RhPdNi$_2$Ge$_2$ [P4mm] by r²SCAN → resistivity times mean free path, ρλ (along c) 18.88 10⁻¹⁶ Ω m²
Ti$_2$TaMo$_3$ [P4mm] by r²SCAN → resistivity times mean free path, ρλ (along c) 18.86 10⁻¹⁶ Ω m²
CaMoB4 [P6/mmm] by r²SCAN → resistivity times mean free path, ρλ (along c) 41.61 10⁻¹⁶ Ω m²
Ni2In-type magnesium stannide by r²SCAN → resistivity times mean free path, ρλ (along c) 11.88 10⁻¹⁶ Ω m²
ordered TiTa$_{0.5}$Nb$_{1.5}$ [P3m1] by r²SCAN → resistivity times mean free path, ρλ (along c) 6.745 10⁻¹⁶ Ω m²
Rh5Cu [P4/mmm] by PBEsol → resistivity times mean free path, ρλ (along c) 5.981 10⁻¹⁶ Ω m²
IrSn$_2$ [I4/mcm] by r²SCAN → resistivity times mean free path, ρλ (along c) 23.47 10⁻¹⁶ Ω m²
LaHf2Ni [P4/mmm] by r²SCAN → resistivity times mean free path, ρλ (along c) 12.51 10⁻¹⁶ Ω m²